First-principles data

Ga3TeSeS, two-dimensional (2D) nanosheet by rSCAN => ionization energy 5.94 eV
SrBi2O4, two-dimensional (2D) nanosheet by PBE+D3 => ionization energy 4.74 eV
GeSnSe4, two-dimensional (2D) nanosheet by revPBE => ionization energy 5.63 eV
GeBiSbTe4, two-dimensional (2D) nanosheet, +2% uniaxial strain in its plane, at right angles to a shortest lattice vector by DFT (PBE) (remark: doubtful) => ionization energy 5.26 eV
SnBrI, sheet, on the lattice of PbBrI by DFT (PBEsol) (remark: doubtful) => ionization energy 6.29 eV
Sb2SeTe2, two-dimensional (2D) nanosheet by r2SCAN meta-GGA (remark: doubtful) => ionization energy 5.70 eV
As2Se3, two-dimensional (2D) nanosheet, +1.2% uniaxial strain along a shortest lattice vector by HSE06+D3(BJ) => ionization energy 5.46 eV
SnS2, sheet by DFT-LDA => ionization energy 6.87 eV
MoO3, two-dimensional (2D) nanosheet, -0.8% biaxial strain in its plane by TPSS => ionization energy 8.51 eV
SnPtS4, two-dimensional (2D) nanosheet, +2% biaxial strain in its plane by TPSS => ionization energy 6.34 eV
MoS2, two-dimensional (2D) nanosheet, +4.5% biaxial strain in its plane by HSE06 hybrid DFT => ionization energy 6.15 eV
W2Se3S, two-dimensional (2D) nanosheet by PW91 (remark: doubtful) => ionization energy 5.46 eV
InGaSSe, two-dimensional (2D) nanosheet by optB86b-vdW (remark: doubtful) => ionization energy 6.09 eV
WS2, two-dimensional (2D) nanosheet, +2% biaxial strain in its plane by HSE06 hybrid DFT => ionization energy 6.22 eV
BiSbTe3, two-dimensional (2D) nanosheet by DFT (PBEsol) => ionization energy 5.12 eV
Ga2TeSe, sheet by HSE06 hybrid DFT (remark: doubtful) => ionization energy 5.84 eV